Calculated properties

Calculations on Zn4P6N12S (I-43m) with HSE06+BSE yield an index of refraction at 589 nm (excitons included) of 2.143.
Calculations on ZnAl2O4 spinel (Fd-3m) (+4.5% shear strain between [001] and [110]) with G0W0+BSE yield an index of refraction at 589 nm (excitons included) of 1.784. In the lab, unstrained ZnAl2O4 (gahnite, Fd-3m) shows a refractive index of 1.79 (at 589 nm, natural mineral).
Calculations on Al2SSe2 (I4_1md) (ε_[110] = -3.6%, uniaxial) with HSE06+BSE yield an index of refraction at 589 nm (excitons included) of 2.370.
Calculations on Zn2Sb2O7 (C2/m) with G0W0+BSE yield an index of refraction at 589 nm (excitons included) of 1.863.
With HSE06+BSE, we obtain for AlN (F-43m) (under +1.5% shear between [110] and [001]) an index of refraction at 589 nm (excitons included) of 2.271. When unstrained AlN (P63mc) is measured, the refractive index is 2.15 (infrared).
With HSE06+BSE, we obtain for Li2MgBr4 (Cmmm) an index of refraction at 589 nm (excitons included) of 2.020.
With G0W0+BSE, we obtain for PbGaBO4 (Pnma) an index of refraction at 589 nm (excitons included) of 2.173.
Calculations on Ba2LaSbO6 (Fm-3m) (in the Ba2DySbO6 lattice) with HSE06+BSE yield an index of refraction at 589 nm (excitons included) of 2.061.
With HSE06+BSE, we obtain for Lu4Sn3GeO14 (R-3m) an index of refraction at 589 nm (excitons included) of 2.025.
With HSE06+BSE, we obtain for Ba3InO4F (I4/mcm) an index of refraction at 589 nm (excitons included) of 2.049.
Calculations on CdMg7S6Se2 (P3m1) with HSE06+BSE yield an index of refraction at 589 nm (excitons included) of 2.285.
With HSE06+BSE, we obtain for La2Y3LuO9 (P3m1) (+0.8% biaxial strain parallel to (10-10)) an index of refraction at 589 nm (excitons included) of 2.143.
With HSE06+BSE, we obtain for CaMgYTaO6 (F-43m) an index of refraction at 589 nm (excitons included) of 2.264.
With HSE06+BSE, we obtain for CaAt2 (P-3m1) (ε_biax = +3% in the (0001) plane, all other strains zero) an index of refraction at 589 nm (excitons included) of 2.318.
With HSE06+BSE, we obtain for SrCaMg4Al4N8 (P1) an index of refraction at 589 nm (excitons included) of 2.347.
With HSE06+BSE, we obtain for MgZnO2 (Pmmn) an index of refraction at 589 nm (excitons included) of 1.957.